α-cristobalite SiO2(101) surface with 4.9 single silanol groups per nm², band of the skeletal bend at CH bonded to two C and Hf (mixed with the bend of CH bonded to two C and Hf; skeletal bend at Hf bonded to 10 C, Cl and O; the higher in wavenumber of 2 such; 4 modes per cell) at the reacting site after the step O-H* + HfCp2Cl2 → O-Hf(C5H5)2Cl* + HCl, slab model with a cell area of 1.6 nm²; r²SCAN+rVV10 (remark: the product may have lower forms); share of the named motion in the band: 50 %
Ir(111)-(2×2)-O (fcc hollow, 1/4 ML), band of the bend of CH bonded to two C and Ru (mixed with the C-C stretch of CH bonded to two C and Ru; the 4th highest in wavenumber of 6 such; 2 modes per cell) at the reacting site after the step RuCp2 → Ru(C5H5)* + C5H5*, slab model with a cell area of 1.0 nm²; r²SCAN+rVV10 (remark: the product may have lower forms); share of the named motion in the band: 58 %
otherwise clean Si(001)-2×1, band of the Ge-Si stretch of SiH bonded to Ge and two Si (mixed with the motion of the slab's own bonds; one mode per cell) at the reacting site after the step SiH2* → SiH* + H* (bridging neighbouring atoms of two dimers in one row (Si and Ge)), 2.4 nm² cell; r²SCAN+rVV10 (remark: the product may have lower forms; less sure, as it couples to atoms that were held); share of the named motion in the band: 50 %
hydroxylated (0001) surface of hexagonal La2O3 with 10.0 OH groups per square nanometer, band of the bend of OH bonded to two La and Mo (mixed with the Mo-O stretch of O bonded to La and Mo; the higher in wavenumber of 2 such; one mode per cell) at the reacting site after the step O-H* + MoO2Cl2 → O-MoO2Cl* + HCl, slab model with a cell area of 1.2 nm²; r²SCAN+rVV10 (remark: one of several forms of this termination; the product may have lower forms); share of the named motion in the band: 57 %
clean Mo(110) surface, band of the skeletal bend at C bonded to two C, Mo and N (mixed with the Mo-C stretch of C bonded to two C, Mo and N; the highest in wavenumber of 3 such; one mode per cell) at the reacting site after the step aniline → NHPh* + H* (aniline dissociates at a bond to H), slab model with a cell area of 1.1 nm²; r²SCAN+rVV10 (remark: the product may have lower forms); share of the named motion in the band: 44 %
β-Si3N4(0001) functionalized with NH2 at 6.0/nm² and NH at 6.0/nm², band of the twist of NH2 bonded to Hf and N (mixed with the rock of NH2 bonded to Hf and N; bend of NH bonded to Hf and N; one mode per cell) at the reacting site after the step N-HfCl3* + N2H4 → N-HfCl2(NHNH2)* + HCl (earlier: HfCl4 binds at N-H and loses Cl as HCl), slab model with a cell area of 1.5 nm²; r²SCAN+rVV10 (remark: the product may have lower forms); share of the named motion in the band: 49 %
hydroxylated monoclinic HfO2(001), with 7.6 bridging OH per nm², band of the Mo-Cl stretch of Cl bonded to Mo (one mode per cell) at the reacting site after the step O-H* + MoO2Cl2 → O-MoO2Cl* + HCl, 1.1 nm² cell; r²SCAN+rVV10 (remark: the product may have lower forms; less sure, as it couples to atoms that were held); share of the named motion in the band: 79 %
hydroxylated α-Al2O3(0001), with 15.3 bridging OH per nm², band of the Ru-C stretch of CH bonded to two C and Ru (mixed with the skeletal bend at CH bonded to two C and Ru; the higher in wavenumber of 2 such; one mode per cell) at the reacting site after the step Ru(chd)(CO)3 → Ru(chd)(CO)2* + CO (chd = 1,3-cyclohexadiene), 1.4 nm² cell; r²SCAN+rVV10 (remark: the product may have lower forms; less sure, as it couples to atoms that were held); share of the named motion in the band: 28 %
clean Ru(0001) surface, band of the twist of CH2 bonded to C and three Ru (one mode per cell) at the reacting site before the step ZnEt* → Zn* + Et* (earlier: ZnEt2 dissociates at its bond to Et), slab model with a cell area of 1.0 nm²; r²SCAN+rVV10; share of the named motion in the band: 76 %
hydroxylated bixbyite In2O3(111), with 3.4 bridging OH per nm², band of the In-O stretch of OH bonded to Hf and In (mixed with the symmetric In-O stretch of OH bonded to three In; one mode per cell) at the reacting site after the step O-H* + HfCl4 → O-HfCl3* + HCl, 1.8 nm² cell; r²SCAN+rVV10 (remark: the product may have lower forms; less sure, as it couples to atoms that were held); share of the named motion in the band: 40 %
a-InGaZnO4 with 6.9 surface OH sites per nm², band of the bend of OH bonded to Ga (mixed with the bend of OH bonded to two Zn; the higher in wavenumber of 2 such; one mode per cell) at the reacting site before the step O-H* + O-AlMe2* → (O)2AlMe* + CH4 (earlier: AlMe3 monomer binds at O-H and loses Me as CH4), slab model with a cell area of 1.2 nm²; r²SCAN+rVV10 (remark: one small patch, and a learned potential made the glass; noisy force constants); share of the named motion in the band: 53 %